Simulation summary

According to r2SCAN, Ba6Sr2MgCa3 [Imm2] has a transverse speed of sound in a polycrystal of 1.448 km/s and an elastic Debye temperature of 128.0 K.
At the LDA level, Cu3S2Se [R3m] shows a density of states within about 0.2 eV of the Fermi level of 0.719 states/eV per atom.
At the r2SCAN level, Mg1 N1 O1 Y1 [Pmc21] shows a static permittivity of 13.3.
At the SCAN+rVV10 level, diiron silicide [P-3m1] (remark: doubtful) shows a density of states within about 0.2 eV of the Fermi level of 0.268 states/eV per atom, a spin polarisation near the Fermi level of 81.20 % and a largest spin moment on one atom of 2.747 μB.
At the optB86b-vdW level, delta-tungsten mononitride [P-6m2] (remark: without LO-TO splitting) shows a top optical phonon of 489 cm-1.
According to rVV10, Pt2 S2 Te4 Zr1 [P3m1] (remark: without LO-TO splitting) has a top optical phonon of 277 cm-1.
According to OFR2, O6 Sn2 Zr1 [P-31m] has an energy of formation of -2.27 eV/atom.
At the PET-MAD-S 1.6 (machine-learned potential) level, NaCl-type cesium fluoride ((001)-plane biaxial strain: +2.25%, cell clamped out of plane) shows an energy relative to the unstrained cell of 4.777 meV/atom and a mean in-plane stress, positive in tension of 1.159 GPa.
According to r2SCAN, Mg2CdZnSe4 [Cm] has a lowest optical phonon at the zone centre (negative if imaginary) of 44.88 cm⁻¹, a mean electronic relative permittivity of 5.186 and a long-wavelength refractive index (mean over directions) of 2.277.
At the PET-MAD-S 1.6+D3(BJ) (machine-learned potential) level, InGaTe3 [Cmc21] (+4.5% uniaxial strain along [100]) shows an energy relative to the unstrained cell of 9.611 meV/atom and a uniaxial stress, positive in tension of 2.068 GPa.
At the r2SCAN level, Cl5 Cs2 O1 W1 [I4mm] shows a lowest optical phonon at the zone centre (negative if imaginary) of 28.86 cm⁻¹.
According to MS1, Al2 In1 N4 Sc1 [I-4] has a volume of 12.6 Å³/atom.
According to HSE06, C4 Hf1 Nb1 W2 [Cmmm] (in the HfNbTi2C4 lattice) has a density of states within about 0.2 eV of the Fermi level of 0.320 states/eV per atom.
According to PET-OMAD-S+D3(BJ) (machine-learned potential), B1 Ga1 P2 [P3m1] (under biaxial strain of -3% in the (0001) plane) (remark: without LO-TO splitting) has a top optical phonon of 742 cm-1.
According to MACE-MPA-0 (machine-learned potential), Ag2 S1 Se3 Y2 [Cm] (P = 2 GPa) has a volume of 24.8 Å³/atom.
At the r2SCAN level, C2 Hf3 S2 Zr1 [P3m1] shows a lattice constant a of 3.390 Å, a lattice constant c of 12.07 Å, a density of 9.881 g/cm³ and a mean distance to the nearest neighbour of 2.384 Å.